DFT results

formula; method; remark; adatom energy at the step bottom relative to the terrace [eV]
Os/Os(0001), single adatom at a B-type step; RPBE; -; -0.555
one Cu adatom at the A step of Re(0001), the step with a square microfacet; RPBE; -; -0.600
Zr adatom at a close-packed Ir(100) step; RPBE; -; -0.363
single Ru adatom at an A step (with a square microfacet), with W in every third site of its edge, of Ru(0001); r2SCAN+rVV10; "the slab's magnetism may be an artefact; the added element's arrangement is assumed"; -1.301
one Cr adatom at the A step of Pt(111), the step with a square microfacet; DFT (PBEsol); -; -1.108
Mo adatom at a close-packed V(110) step; r2SCAN+rVV10; the adatom is metastable, as it's lower once it enters or rearranges the surface; -0.688
isolated Pd(ads) at step B (triangular microfacet) of Zn(0001); RPBE; "a lower site may have been missed; the adatom is metastable, as it's lower once it enters or rearranges the surface"; -0.533
one Mo adatom at the A step of Pd(111), the step with a square microfacet; DFT (PBEsol); "the adatom is metastable, as it's lower once it enters or rearranges the surface; functionals disagree on its spin"; -1.541
one Ni adatom at the A step of Mg(0001), the step with a square microfacet; r2SCAN+rVV10; the adatom is metastable, as it's lower once it enters or rearranges the surface; -1.016
one In adatom at the A step of Ag(111), the step with a square microfacet; DFT (PBEsol); -; -0.571
single Bi adatom at a close-packed step of fcc Co(100); RPBE; -; -0.262
a single Hf adatom at a close-packed step of Ta(110); DFT (PBEsol); -; -1.232
one Cr adatom at the A step of Au(111), the step with a square microfacet; r2SCAN+rVV10; -; -0.797
one Ti adatom at the A step of Cu(111), the step with a square microfacet; DFT (PBEsol); the adatom is metastable, as it's lower once it enters or rearranges the surface; -0.949
Bi adatom at a close-packed Nb(110) step; RPBE; the slab's magnetism may be an artefact; -0.701
isolated Zn(ads) at step B (triangular microfacet) of Hf(0001); r2SCAN+rVV10; the slab's magnetism may be an artefact; -0.502